DFT results

## free-standing (001) slab of polar orthorhombic (Pca21) HfO2 with 8 cation layers, uncapped film with its in-plane lattice relaxed, polar direction c, areas of the unrelaxed cut, sides named by that cut's polarization
HSE06 on r2SCAN+rVV10 geometries results
remark: not checked against measurements; the film left that phase as it relaxed, and what it became depends on the search
surface excess energy per unit area relative to the parent crystal, averaged over both sides: 1.112 J/m2
ΔE_tot w.r.t. the bulk P21/c phase: 299.7 meV per cation
electron potential energy in vacuum outside the positive polar surface minus that outside the negative one: 0.00 eV

## a free-standing (110) film of 2 cation layers cut from non-polar orthorhombic (Pbcn) Hf0.5Zr0.5O2, indexed on a 5.0 × 5.7 × 5.2 Å cell, Hf and Zr in alternate planes, bare
PBEsol on r2SCAN+rVV10 geometries results
remark: not checked against measurements; the film left that phase as it relaxed, and what it became depends on the search
surface excess energy per unit area relative to the parent crystal, averaged over both sides: 1.267 J/m2
ΔE_tot w.r.t. the bulk P21/c phase: 923.4 meV per cation
vacuum-level difference ΔE_vac between the two sides (absolute value): 0.00 eV

## a free-standing (111) film of 5 cation layers cut from polar orthorhombic (Pca21) ZrO2, polar axis c, with 5 H2O taken up on each face per 46 Å² cell
r2SCAN+rVV10 results
remark: not checked against measurements; includes the effect of the field from its faces' net charge
surface excess energy per unit area relative to the parent crystal and gaseous H2O at 0 K, averaged over both sides: -0.436 J/m2
E_rel w.r.t. monoclinic P21/c bulk and H2O(g) at 0 K: -89.9 meV per cation